With PBEsol+DMFT at 600 K with a fixed double counting, paramagnetic, we obtain for D019 Co3Pt in P63/mmc (double counting: fixed, kelvin: 600) a DMFT gap in the paramagnetic phase of 0.0 eV, a m*/m_DFT from DMFT of 2.30, a γ per formula unit (DMFT) of 75.3 mJ/(mol K²), a maximum persistent local moment μ_loc (one Cartesian component, paramagnetic DMFT) of 1.00 μ_B and a largest equal-time local moment ⟨m_z²⟩^(1/2) from dynamical mean-field theory (DMFT) of 1.69 μ_B. Calculations on Li2Ti5Se8 in Cm (double counting: fixed, bands: r2scan, kelvin: 600) with r²SCAN+DMFT at 600 K with a fixed double counting, paramagnetic yield a DMFT gap in the paramagnetic phase of 0.0 eV, a maximum persistent local moment μ_loc (one Cartesian component, paramagnetic DMFT) of 0.43 μ_B and a largest equal-time local moment ⟨m_z²⟩^(1/2) from dynamical mean-field theory (DMFT) of 1.61 μ_B. Calculations on FeRu intermetallic in R-3m (double counting: fixed, bands: r2scan, kelvin: 600) with r²SCAN+DMFT at 600 K with a fixed double counting, paramagnetic yield a DMFT gap in the paramagnetic phase of 0.0 eV. With PBEsol+DMFT at 600 K with a fixed double counting, paramagnetic, we obtain for Fe3Cu2ZnAl4 intermetallic in Pmmm (double counting: fixed, bands: pbesol, kelvin: 600) a DMFT gap in the paramagnetic phase of 0.0 eV, a m*/m_DFT from DMFT of 1.80, a γ per formula unit (DMFT) of 38.6 mJ/(mol K²), a maximum persistent local moment μ_loc (one Cartesian component, paramagnetic DMFT) of 1.02 μ_B and a largest equal-time local moment ⟨m_z²⟩^(1/2) from dynamical mean-field theory (DMFT) of 1.92 μ_B. With PBEsol+DMFT at 600 K with a fixed double counting, paramagnetic, we obtain for the nickel titanium nitride NiTi7N8 in Fm-3m (double counting: fixed, bands: pbesol, kelvin: 600) a DMFT gap in the paramagnetic phase of 0.0 eV, a m*/m_DFT from DMFT of 2.32, a γ per formula unit (DMFT) of 85.5 mJ/(mol K²), a maximum persistent local moment μ_loc (one Cartesian component, paramagnetic DMFT) of 1.19 μ_B and a largest equal-time local moment ⟨m_z²⟩^(1/2) from dynamical mean-field theory (DMFT) of 1.43 μ_B. With r²SCAN+DMFT at 600 K with a fixed double counting, paramagnetic, we obtain for Ca2La3Fe2Nb2P2N7 in I4/mmm (double counting: fixed, bands: r2scan, kelvin: 600) a DMFT gap in the paramagnetic phase of 0.0 eV, a maximum persistent local moment μ_loc (one Cartesian component, paramagnetic DMFT) of 0.47 μ_B and a largest equal-time local moment ⟨m_z²⟩^(1/2) from dynamical mean-field theory (DMFT) of 1.85 μ_B. With r²SCAN+DMFT at 600 K with a fixed double counting, paramagnetic, we obtain for Sr2CaY2Fe2Nb2As2N6S in I4/mmm (double counting: fixed, bands: r2scan, kelvin: 600) a DMFT gap in the paramagnetic phase of 0.0 eV, a maximum persistent local moment μ_loc (one Cartesian component, paramagnetic DMFT) of 0.94 μ_B and a largest equal-time local moment ⟨m_z²⟩^(1/2) from dynamical mean-field theory (DMFT) of 2.07 μ_B. With r²SCAN+DMFT at 600 K with a fixed double counting, paramagnetic, we obtain for Sc4Co3NiIn2 in Amm2 (double counting: fixed, bands: r2scan, kelvin: 600) a DMFT gap in the paramagnetic phase of 0.0 eV, a m*/m_DFT from DMFT of 1.47, a γ per formula unit (DMFT) of 33.7 mJ/(mol K²), a maximum persistent local moment μ_loc (one Cartesian component, paramagnetic DMFT) of 0.42 μ_B and a largest equal-time local moment ⟨m_z²⟩^(1/2) from dynamical mean-field theory (DMFT) of 1.43 μ_B. With r²SCAN+DMFT at 600 K with a fixed double counting, paramagnetic, we obtain for the cobalt nickel silicide CoNiSi4 in R-3m a DMFT gap in the paramagnetic phase of 0.0 eV, a m*/m_DFT from DMFT of 1.05, a γ per formula unit (DMFT) of 2.3 mJ/(mol K²), a largest equal-time local moment ⟨m_z²⟩^(1/2) from dynamical mean-field theory (DMFT) of 1.24 μ_B and a maximum persistent local moment μ_loc (one Cartesian component, paramagnetic DMFT) of 0.04 μ_B. With r²SCAN+DMFT at 600 K with U = 5.7 eV, paramagnetic, we obtain for Ti2Si2O7 in Fdd2 (u: 5.7, double counting: following, bands: r2scan, kelvin: 600) a DMFT gap in the paramagnetic phase of 2.1 eV, a maximum persistent local moment μ_loc (one Cartesian component, paramagnetic DMFT) of 0.98 μ_B and a largest equal-time local moment ⟨m_z²⟩^(1/2) from dynamical mean-field theory (DMFT) of 1.29 μ_B. Calculations on the lithium titanium nitride Li3TiN2 in Ia-3 (double counting: following, bands: r2scan, kelvin: 600) with r²SCAN+DMFT at 600 K, paramagnetic yield a DMFT gap in the paramagnetic phase of 0.0 eV, a m*/m_DFT from DMFT of 1.20, a γ per formula unit (DMFT) of 5.3 mJ/(mol K²), a maximum persistent local moment μ_loc (one Cartesian component, paramagnetic DMFT) of 0.10 μ_B and a largest equal-time local moment ⟨m_z²⟩^(1/2) from dynamical mean-field theory (DMFT) of 1.42 μ_B. With PBEsol+DMFT at 600 K with a fixed double counting, paramagnetic, we obtain for FePd2Be3 intermetallic in P4/mmm (double counting: fixed, bands: pbesol, kelvin: 600) a DMFT gap in the paramagnetic phase of 0.0 eV, a m*/m_DFT from DMFT of 2.61, a γ per formula unit (DMFT) of 33.4 mJ/(mol K²), a maximum persistent local moment μ_loc (one Cartesian component, paramagnetic DMFT) of 1.24 μ_B and a largest equal-time local moment ⟨m_z²⟩^(1/2) from dynamical mean-field theory (DMFT) of 1.95 μ_B. Calculations on Nb10V14InSn7H2 in Cmmm (double counting: fixed, bands: pbesol, kelvin: 600) with PBEsol+DMFT at 600 K with a fixed double counting, paramagnetic yield a DMFT gap in the paramagnetic phase of 0.0 eV, a m*/m_DFT from DMFT of 1.50, a γ per formula unit (DMFT) of 176.1 mJ/(mol K²), a maximum persistent local moment μ_loc (one Cartesian component, paramagnetic DMFT) of 0.82 μ_B and a largest equal-time local moment ⟨m_z²⟩^(1/2) from dynamical mean-field theory (DMFT) of 2.12 μ_B. Calculations on TiMnRuGa intermetallic in F-43m (double counting: fixed, bands: pbesol, kelvin: 600) with PBEsol+DMFT at 600 K with a fixed double counting, paramagnetic yield a DMFT gap in the paramagnetic phase of 0.0 eV, a long-time local moment from DMFT of 2.30 μ_B and an instantaneous local moment from dynamical mean-field theory of 2.82 μ_B. Calculations on the nickel beryllium silicide Ni2BeSi in P2_1 (double counting: fixed, bands: pbesol, kelvin: 600) with PBEsol+DMFT at 600 K with a fixed double counting, paramagnetic yield a DMFT gap in the paramagnetic phase of 0.0 eV, a m*/m_DFT from DMFT of 1.18, a γ per formula unit (DMFT) of 3.1 mJ/(mol K²), a maximum persistent local moment μ_loc (one Cartesian component, paramagnetic DMFT) of 0.03 μ_B and a largest equal-time local moment ⟨m_z²⟩^(1/2) from dynamical mean-field theory (DMFT) of 0.95 μ_B. With r²SCAN+DMFT at 600 K with a fixed double counting, paramagnetic, we obtain for the lithium cobalt nitride Li2CoN in Immm (double counting: fixed, bands: r2scan, kelvin: 600) a DMFT gap in the paramagnetic phase of 0.0 eV, a maximum persistent local moment μ_loc (one Cartesian component, paramagnetic DMFT) of 0.49 μ_B and a largest equal-time local moment ⟨m_z²⟩^(1/2) from dynamical mean-field theory (DMFT) of 1.51 μ_B.